Crystal & Space group & Case & Theory & Remark & Result \\
\hline
CaAgSn & C2 & - & MACE-MPA-0 (machine-learned potential) & - & highest zone-center phonon frequency of the computed cell 164.2 1/cm \\
Sn$_2$Si$_3$ & Imm2 & external pressure of 3 GPa & DFT (r2SCAN) & - & mean atomic volume 24.6 Å³/atom \\
Sb$_2$Te & P4/nmm & - & r2SCAN+D3(BJ) & - & theoretical band gap 0.00 eV \\
Y$_8$Si$_5$C & I$\bar{4}$ & - & PET-OMat-S (machine-learned potential) & without LO-TO splitting & highest phonon wavenumber at q = 0 (without LO–TO splitting) 352 1/cm \\
Co$_2$GaGe & Fm$\bar{3}$m & (001) biaxial strain, ε = +1.5% & TM & - & near-Fermi-level density of states (DOS, window half-width ≈ 0.2 eV) 0.361 states/eV per atom; Fermi velocity averaged over the Fermi surface 5.411 10⁵ m/s; near-E$_F$ spin polarization 31.96 %; maximum atom-resolved spin moment 0.716 μB; E$_{strained}$ − E$_{unstrained}$ 4.683 meV per atom; mean biaxial stress (tension positive) 4.159 GPa \\
In$_5$GaS$_8$ & I$\bar{4}$ & uniaxial [110] strain of +2%, laterally clamped & DFT-LDA & - & near-Fermi-level density of states (DOS, window half-width ≈ 0.4 eV) 0.265 states/eV per atom \\
CsRbLi$_4$As$_2$ & Pmm2 & - & rVV10+SOC & - & average electron effective mass 0.19 m_0 \\
Ag$_2$HfBr$_4$Cl$_2$ & C2/m & - & DFT-LDA & doubtful & average electron effective mass 0.96 m_0 \\